Q: What does DFT (r2SCAN) give for an O atom (bonded to 4 In; 3.41 Å from the defect) at an O vacancy (charge 0; the missing O was bonded to 2 In and 1 Ga; nearest metals In at 1.6 Å, Ga at 1.7 Å, In at 2.2 Å, In at 3.1 Å and Zn at 3.5 Å) in amorphous mixed oxide of indium, gallium and zinc in the atomic proportions 3:1:1 (remark: such values missed their lab check; a learned potential made the glass; the sign means little, as η is near 1)?
A: The C_Q(¹⁷O) is 1.56 MHz and the EFG asymmetry parameter η is 0.91.

Task: estimate the ωB97M-V//r²SCAN+rVV10 result for the ligand transfer F* + SiHCl(CH3)2 → H* + SiFCl(CH3)2, which hands H to a top La atom (originally bonded to 9 F) on (0001) LaF$_{3}$ surface (1.33 nm² surface cell) (remark: not checked against measurements).
Answer: E$_{ads}$ before reaction (negative = bound) -0.65 eV, reaction energy ΔE = E(separated products) − E(separated reactants) 0.99 eV, reaction energy to the adsorbed products, referenced to the separated reactants, excluding desorption 0.32 eV and E$_{des}$ of the gaseous product 0.67 eV

Q: What does PBEsol on HSE06 geometries give for an Ir dopant on an Al site (Ir$_{\mathrm{Al}}$) in 2H-AlN (charge -2, spin 1, about C3v symmetry, nucleus: Ir with 4 N at 2.03 to 2.25 Å, part of the defect and with the most spin)?
A: The ∫(ρ↑ − ρ↓) dV over the atom's Voronoi cell is 1.169 electrons.

Q: What does PBEsol on r²SCAN geometries give for Ti diffusing by the vacancy mechanism in MoP [P-6m2] (Mo-site substitutional–vacancy pair, vacancy also on the Mo site) (remark: the same calculation in r2SCAN missed its lab check; a structure wasn't relaxed in its final electronic state; a saddle isn't fully relaxed)?
A: The activation energy of diffusion at a fixed vacancy concentration is 4.14 eV.

Task: estimate the DFT (r2SCAN) result for an O atom (bonded to 2 In and 2 Zn; 2.76 Å from the defect) (the lower in coupling of 2 such) at an O vacancy holding two H (charge 0; as two H on metals; the missing O was bonded to 2 In and 2 Zn; nearest metals In at 2.0 Å, Zn at 2.1 Å, Zn at 2.2 Å, In at 2.9 Å and Ga at 3.1 Å) in amorphous mixed oxide of indium, gallium and zinc in the atomic proportions 1:1:4 (remark: such values missed their lab check; a learned potential made the glass).
Answer: C_Q(¹⁷O) 1.98 MHz and EFG asymmetry parameter η 0.56

Q: What does LAK on r²SCAN geometries give for an O atom (bonded to 2 In and 2 Zn; 3.18 Å from the defect) at interstitial H (charge -1; as H on metal; nearest metals In at 1.9 Å, In at 2.0 Å, Zn at 2.5 Å, Zn at 2.8 Å and In at 3.0 Å) in amorphous In-Zn oxide (In:Zn = 2:1) (remark: such values missed their lab check; a learned potential made the glass; usually not the lowest form at this charge; the sign means little, as η is near 1)?
A: The C_Q(¹⁷O) is -0.93 MHz.

Task: estimate the rev-vdW-DF2 result for adsorbed CCCHO on Ir(100).
Answer: shortest C-Ir distance (adsorbate C, surface Ir) 2.01 Å, shortest O-Ir distance (adsorbate O, surface Ir) 2.15 Å, longest C-C bond length in the adsorbate 1.44 Å, length of the C–H bond in the adsorbed state 1.10 Å and length of the C–O bond in the adsorbed state 1.38 Å

Task: estimate the HSE06+D3(BJ) result for interstitial H near the interface of amorphous HfO2 on monolayer WS2 (0.4 Å into the monolayer WS2 from interface 1, bonded to 1 O at charge +1, bonded to 1 Hf at charge -1) (remark: one site in one model; one charge is only metastable; this method missed its lab check; includes rebonding).
Answer: vertical transition level ε$_{v}$(0 → +1) above the monolayer WS$_{2}$ valence band maximum 0.46 eV, reorganization energy in the final charge state, q = 0 → +1 3.52 eV and 1D configuration coordinate offset ΔQ, charge states +1/0 5.7 amu^½ Å

Task: estimate the DFT (r2SCAN) result for a germanium vacancy (V_Ge) near the interface of SiO$_{2}$ with (110)-oriented Si$_{0.75}$Ge$_{0.25}$ biaxially strained to match silicon (depth 4.6 Å in Si$_{0.75}$Ge$_{0.25}$ from interface 2, 4 Si nearest neighbours) (remark: one site in one model; the defect moves or rebonds away from this site; the same calculation in HSE06 missed its lab check).
Answer: thermodynamic charge-state transition energy (+1/-2) from the valence band top of Si$_{0.75}$Ge$_{0.25}$ 0.18 eV

Task: estimate the DFT (r2SCAN) result for the 13 O atoms (those within 4 Å of the defect) at an O vacancy holding one H (charge -1; as H on metal; the missing O was bonded to 2 In, 1 Ga and 1 Zn; nearest metals In at 2.0 Å, In at 2.2 Å, Zn at 2.5 Å, Ga at 3.0 Å and Zn at 3.1 Å) in amorphous In-Ga-Zn oxide (In:Ga:Zn = 2:1:3) (remark: not checked against measurements; a learned potential made the glass; metals trap two of the electrons, and in HSE06 such forms are almost never as stable as charge +1; without the cell's charged background, about 0.2 eV higher per unit of positive charge).
Answer: mean initial-state ΔE$_{B}$(O 1s) relative to the same atoms with no defect -0.02 eV

Q: What does r²SCAN on HSE06 geometries give for a S dopant on an O site (S$_{\mathrm{O}}$) in monoclinic Ga$_{2}$O$_{3}$ (charge +1, spin 1/2, on the O site with 3 Ga at a mean 1.91 Å, about C1 symmetry, nucleus: Ga with 5 O at 1.92 to 2.12 Å and 1 S at 2.32 Å, 2.32 Å from the atom with the most spin) (remark: this charge is never the stable one; the sign means little, as η is near 1)?
A: The C$_{Q}$(⁶⁹Ga) is 8.96 MHz.

Task: estimate the DFT (PBEsol) result for the band of the in-plane vibration of H bonded to three Mo (the lower in wavenumber of 2 such; one mode per cell) at the reacting site after the step H2S → SH* + H* (H2S dissociates at a bond to H) on Mo(110)-(2×1)-O with O in threefold hollows at half-monolayer coverage (cell area 1.1 nm²) (remark: not checked against measurements; the product may have lower forms).
Answer: infrared intensity per cell for polarization perpendicular to the surface 0.1 km/mol

Task: estimate the PBEsol on HSE06 geometries result for a Ti interstitial (Ti$_{\mathrm{i}}$) in diamond-cubic Ge [Fd-3m] (at the measured lattice, charge +1, spin 3/2, about Td symmetry, nucleus: Ti with 10 Ge at 2.57 to 2.88 Å, part of the defect and with the most spin).
Answer: ∫(ρ↑ − ρ↓) dV over the atom's Voronoi cell 1.480 electrons

Task: estimate the HSE06 on r²SCAN geometries result for Tl_Si at a 60-degree perfect dislocation in Si [Fd-3m] (Burgers vector 1/2⟨110⟩, line along ⟨110⟩, glide plane (111), core structure: glide set, with a 5/7 ring and its core atoms paired along the line, one defect per 15.4 Å of line) (remark: the same calculation in r2SCAN missed its lab check).
Answer: segregation energy to the dislocation with E$_{F}$ at VBM + 0.23 eV, sign chosen so that positive means attraction 1.28 eV and segregation energy to the dislocation with E$_{F}$ at VBM + 0.73 eV, sign chosen so that positive means attraction 1.28 eV

Task: estimate the hybrid DFT (HSE06) result for Be on B's site next to a vacancy of N in BN [F-43m] (in its lowest form at each charge) (remark: not checked against measurements).
Answer: E$_{f}$(strained) − E$_{f}$(unstrained) for q = +2 at E$_{F}$ = E$_{VBM}$, hydrostatic ΔV/V$_{0}$ = -1.5% 230 meV, E$_{f}$(strained) − E$_{f}$(unstrained) for q = +2 at E$_{F}$ = E$_{VBM}$, hydrostatic ΔV/V$_{0}$ = +1.5% -235 meV, formation energy relative to the unstrained crystal at -2% biaxial strain in the (001) plane, most stable orientation, defect charge +2, Fermi energy at the valence band edge 613 meV, formation energy relative to the unstrained crystal at +2% biaxial strain in the (001) plane, most stable orientation, defect charge +2, Fermi energy at the valence band edge -190 meV, strain-induced shift in formation energy for the lowest-energy defect orientation, uniaxial stress along [110], -1% strain, q = +2, E$_{F}$ = E$_{VBM}$ 182 meV and strain-induced shift in formation energy for the lowest-energy defect orientation, uniaxial stress along [110], +1% strain, q = +2, E$_{F}$ = E$_{VBM}$ -75 meV

Task: estimate the DFT (r2SCAN) result for a Ga atom (neighbours O at 1.80, 1.83, 1.89 and 1.91 Å; nearest metal Ga at 3.01 Å) in amorphous mixed oxide of indium, gallium and zinc in the atomic proportions 1:4:1 (non-defective cell, melt-quench realization 6) (remark: not checked against measurements; a learned potential made the glass).
Answer: Ga 1s XPS binding energy shift (initial-state approximation) referenced to the mean of all Ga sites in the defect-free film 0.18 eV

Q: What does DFT (r2SCAN) give for substitutional Ni on Ti sites at the (131) twin boundary of C54-TiSi$_{2}$ (substituting on the most compressed Ti site, one solute atom per 0.73 nm², with a the shortest axis and c the longest) (remark: not checked against measurements)?
A: The ΔE$_{seg}$ from a substitutional site in bulk TiSi$_{2}$ (negative = attractive) is 0.24 eV.

Q: What does RPBE//rev-vdW-DF2 give for *Al(CH$_{3}$)$_{2}$Cl decomposition to *Al(CH$_{3}$)Cl + *CH$_{3}$ over the Al-terminated (110) facet of Al$_{3}$Ta already covered by 17.9 Ta adatoms per nm² (surface cell area 1.4 nm²) (remark: a bond is so stretched that an adsorbate may be little more than its pieces; an adsorbed state may be short-lived; it may split as it lands; no saddle, as the path falls straight to the products; further bonds break past the saddle)?
A: The peak energy of the proposed reaction pathway with respect to the adsorbed reactant is 0.04 eV.

Task: estimate the RPBE//rev-vdW-DF2 result for the reaction MoF$_{5}$* + SiH$_{3}$* → MoF$_{4}$* + SiH$_{3}$F* on the Si-terminated Mo$_{5}$Si$_{3}$(110) surface.
Answer: reaction barrier referenced to the separately adsorbed reactants 1.58 eV

Task: estimate the DFT (r2SCAN) result for interstitial H in amorphous In-Al-Zn oxide (In:Al:Zn = 3:1:2) (charge +1, as a hydroxyl whose O is bonded to Zn at 2.00 Å, In at 2.27 Å, In at 2.37 Å, with the next O 2.04 Å from H) (remark: a learned potential made the glass; this method's wavenumbers just missed their lab check).
Answer: harmonic ν(O-H) 3496 cm⁻¹, O–H bond distance 0.978 Å and Bader charge of the hydrogen atom 0.59 e

Q: What does DFT (r2SCAN) give for cleavage on the (111) plane of CuPd [Pm-3m] (cut between atomic planes 0.86 Å apart, with Cu outermost on one side and Pd on the other)?
A: The unrelaxed separation energy at an opening displacement of 1.4 Å is 2.600 J m⁻², the unrelaxed separation energy at an opening displacement of 1.9 Å is 3.221 J m⁻², the unrelaxed separation energy at an opening displacement of 2.6 Å is 3.679 J m⁻², the unrelaxed separation energy at an opening displacement of 3.6 Å is 3.903 J m⁻² and the decohesion energy for complete rigid separation is 3.968 J m⁻².

Q: What does r²SCAN on HSE06 geometries give for a Ru dopant on a Si site (Ru$_{\mathrm{Si}}$) in 4H-SiC (4H polytype, charge -1, spin 1/2, on the hexagonal site of Si, about Cs symmetry, nucleus: C with 3 Si at 1.83 Å and 1 Ru at 2.07 Å, 2.07 Å from the atom with the most spin)?
A: The ∫(ρ↑ − ρ↓) dV over the atom's Voronoi cell is 0.080 electrons.

Task: estimate the ωB97M-V/SMD//B3LYP-D4 result for the H$_{3}$O⁺-assisted cleavage of the Si-Si bond in the silicon model cluster SiH(OH)$_{2}$-SiH$_{3}$ by HF in water (1 M pre-complexed etchant, +3 explicit H2O, associative route) (remark: this method missed its lab check).
Answer: E$_{el}$(product complex) − E$_{el}$(separated reactants) -176.6 kJ mol⁻¹

Q: What does harmonic transition-state theory on RPBE//rev-vdW-DF2 give for Ni(PF$_{3}$)$_{4}$* → Ni(PF$_{3}$)$_{3}$* + PF$_{3}$* on H-precovered (11.0 nm⁻²) Al/Ni-terminated NiAl(110) (surface cell area 1.64 nm²) (remark: may be too fast, as any rise to the separated fragments isn't counted)?
A: The log10 of the unblocked reaction probability per gas-surface encounter at 300 °C (no blocking by the layer) is -17.0.